| crystal | system | theory | remark | result |
|---|---|---|---|---|
| non-crystalline In–Ga–Zn oxide with [In]:[Ga]:[Zn] = 1:1:4 | O atom (neighbours Zn at 1.87 Å (which has 4 O), Zn at 1.94 Å (5 O), Zn at 2.03 Å (6 O), Ga at 2.04 Å (5 O)), quenched sample no. 3, free of defects | LAK ΔSCF on r²SCAN geometries | not checked against measurements; a learned potential made the glass | core-level O 1s binding-energy shift (relative to its element's mean in the defect-free film) -0.41 eV |
| the reaction NiCl* + H* → Ni* + HCl* on Ni/Si-terminated NiSi(111) | - | RPBE//rev-vdW-DF2 | - | activation barrier from the separately adsorbed reactants 2.14 eV |
| Si0.5Ge0.5(100)-(2×1), with one Cl on each dimer atom | etch step (*Ge)(*Si)(*SiCl)GeCl + HCl(g) → (*Si)(*SiCl)GeCl2 + *GeH (HCl breaking the Ge-Ge back bond), at the Ge that starts bonded to Cl at 2.16, Si at 2.40, Si at 2.47 and Ge at 2.44 Å, whose 2.44 Å bond breaks, 1.22 nm² cell | RPBE//r²SCAN+rVV10 | not checked against measurements; one random arrangement of the alloy | adsorption energy before reaction (negative if bound) 0.07 eV; reaction energy (from the separated reactants to the product) 1.34 eV |
| the reaction Al(CH3CH(CH2)CH3)2(CH3)* → Al(CH3CH(CH2)CH3)(CH3)* + CH3CH(CH2)CH3* on Al-terminated Al3Ta(110) | - | rev-vdW-DF2 | this method puts whole depositions too far uphill; a bond is so stretched that an adsorbate may be little more than its pieces | reaction energy (each species adsorbed separately) 0.17 eV |